protolytic elimination of CH4 from Al(CH3)3 + CH3SH to form Al(CH3S)(CH3)2 in the gas phase; CCSD(T)//ωB97X-D3(BJ); molar reaction enthalpy ΔrH at T = 298 K: -115.3 kJ/mol
gas-phase protolysis TiCpCl3 + HI → TiCl3I + CpH; CCSD(T)//ωB97X-D3(BJ) (remark: the same calculation in ωB97M-V missed its lab check on transition metals' reaction enthalpies); molar reaction enthalpy ΔrH at T = 298 K: 42.9 kJ/mol
the gas-phase protolysis MoCp2Cl2 + HCOOH → Mo(HCOO)Cp2Cl + HCl; r2SCAN-D4//ωB97X-D3(BJ) (remark: the same calculation in ωB97M-V missed its lab check on transition metals' reaction enthalpies); molar reaction enthalpy ΔrH at T = 298 K: 17.8 kJ/mol
the gas-phase silylation SnCl4 + Si2Cl6 → Sn(SiCl3)Cl3 + SiCl4; PBE0-D3(BJ)//ωB97X-D3(BJ) (remark: not checked against measurements); molar reaction enthalpy ΔrH at T = 298 K: -39.4 kJ/mol